An In atom (neighbours O at 2.07, 2.08, 2.12, 2.17 and 2.22 Å; nearest metal Ga at 2.84 Å; 5.06 Å from the defect) at an O vacancy (charge +1; the missing O was bonded to 1 In and 2 Ga; nearest metals In at 1.7 Å, Ga at 1.8 Å, Ga at 2.3 Å, Ga at 3.2 Å and Ga at 3.6 Å) in underdense amorphous InGaZnO4 of density 4.75 g/cm³ was studied in r2SCAN (remark: a learned potential made the glass; this form is never the stable one in HSE06), where its N_s↑ − N_s↓ in the atom's PAW sphere equals 0.010 electrons, its n_p↑ − n_p↓ within the atomic PAW sphere equals 0.005 electrons and its n_d↑ − n_d↓ in the atom's PAW sphere equals 0.001 electrons. Within HSE06, arsenic replacing nitrogen (As_{N}) in β-Si3N4 (charge -1, spin 1/2, on the N site with 3 Si at a mean 1.74 Å, about C1 symmetry, nucleus: Si with 4 N at 1.73 to 1.76 Å, 3.17 Å from the atom with the most spin) (remark: this charge is never the stable one; the isotropic part lacks core polarization) is found to have a ²⁹Si isotropic hf coupling (A_xx + A_yy + A_zz)/3 of -81.8 MHz and an anisotropic ²⁹Si hyperfine constant b (A∥ = a + 2b) of -3.65 MHz. Within optB88-vdW//r²SCAN+rVV10, the reaction O-H* + Hf(MeCp)2Me(OMe) → O-Hf(MeCp)2Me* + MeOH (Hf(MeCp)2Me(OMe) = methoxo(methyl)bis(methylcyclopentadienyl)hafnium) at a full inhibitor layer of butylphosphonic acid (bound by BuPO3H2 + OH* → PC4H10O3* + H2O; 3.3 per nm²), less one molecule per cell, on a-HfO2 (6.7 OH/nm²) (1.19 nm² periodic slab model) (remark: not checked against measurements; a product has no bond to the surface, and might desorb; one patch of a glass that a learned potential made) is found to have a ΔE_rxn (separated reactants → adsorbed products) of -0.73 eV and an E(separated products) − E(separated reactants) of -0.10 eV. Within rev-vdW-DF2//r²SCAN+rVV10, tetrakis(dimethylamido)hafnium adsorbed on a full inhibitor layer of bis(dimethylamino)dimethylsilane (bound by SiMe2(NMe2)2 → SiC4H12N* + C2H6N*; 1.1 per nm²) on bare TiN(100) (1.78 nm² cell) (remark: not checked against measurements) is found to have a non-dissociative adsorption energy (negative if bound) of -0.68 eV. the reaction RuO3(OH)* → RuO4* + H* on Ru/Si-terminated CsCl-type RuSi(110) was studied in r²SCAN+rVV10//rev-vdW-DF2 (remark: the same calculation in rev-vdW-DF2 missed its lab check), where its activation barrier relative to the adsorbed reactant equals 1.26 eV. Within PBE0-D3(BJ) on r²SCAN+rVV10 geometries, one HCl molecule in amorphous Si4O5N2 (at one cell's bottleneck, in a ring of 6 Si, 1 N and 5 O atoms, centred 1.93 Å from the nearest atom of the undisturbed glass, closest contact H to O 2.25 Å) (remark: not checked against measurements; a learned potential made the glass; for the intact gas, which may also react with the glass) is found to have an activation energy for permeation, from the gas phase to the top of the easiest path through the glass of 2.34 eV and an overall diffusion barrier along the optimal minimum-energy path (MEP) through the glass, referenced to the lowest-energy site of 2.81 eV. gaseous InMe(SMe) (name: (methanethiolato)(methyl)indium) was studied in binary-encounter-Bethe (BEB) theory on Hartree-Fock orbitals with an ωB97M-V threshold (remark: not checked against measurements), where its total cross section for ionization by electron impact at 8 eV equals 0.144 Å², its total cross section for ionization by electron impact at 10 eV equals 0.743 Å², its total cross section for ionization by electron impact at 12 eV equals 1.81 Å², its total cross section for ionization by electron impact at 15 eV equals 3.52 Å², its total cross section for ionization by electron impact at 20 eV equals 6.70 Å² and its total cross section for ionization by electron impact at 30 eV equals 10.7 Å². face-centered cubic Ag was studied in r²SCAN + Boltzmann transport with electron-phonon scattering, where its intrinsic (phonon-limited) resistivity ρ at 295 K equals 1.73 μΩ cm and its electron mean free path λ at 295 K, from the ρλ product and the phonon-limited resistivity equals 49.1 nm. Within rev-vdW-DF2//r²SCAN+rVV10, the reaction MoCl5 → MoCl4* + Cl* at a full inhibitor layer of trimethoxy(phenyl)silane (bound by SiPh(OMe)3 → SiC9H13O3* + ½ H2; 1.3 per nm²), less one molecule per cell, on bare W(110) surface (1.48 nm² periodic slab model) (remark: not checked against measurements; other bonds change too) is found to have a ΔE_rxn (separated reactants → adsorbed products) of -6.20 eV. Within DD-RSH-CAM, rhodium replacing aluminum (Rh_{Al}) in α-Al2O3 [R-3c] is found to have a r_min(Rh–O), charge state q = -2 of 2.13 Å, an off-center displacement of Rh (charge state -2) of 0.09 Å, a r_min(Rh–O), charge state q = -4 of 1.93 Å and an off-center displacement of Rh (charge state -4) of 0.94 Å. Within r²SCAN+rVV10, a free-standing (001) film of 2 cation layers cut from monoclinic (P21/c) Hf0.5Zr0.5O2 (Hf and Zr in alternate planes, with 2 H2O taken up on each face per 27 Å² cell) (remark: not checked against measurements; sensitive to the arrangement of H) is found to have an ECoN in cation layer 1 (numbered from the side with the higher vacuum level) of 6.6 and an ECoN in cation layer 2 (numbered from the side with the higher vacuum level) of 6.4. Within r²SCAN+rVV10, m-phase HfO2 (P21/c) containing silicon at 6.25% and cerium at 6.25% of all cations (σ = 0, single SQS configuration, Hf28Si2Ce2O64) is found to have a mass density of 9.507 g cm⁻³ and an effective polar phonon frequency ω_eff of 335 cm^-1.